Calculated properties

[SevenNet-l3i5 (machine-learned potential)] Ti2MoNi (P4/mmm, no. 123): V/N = 14.7 Å3/atom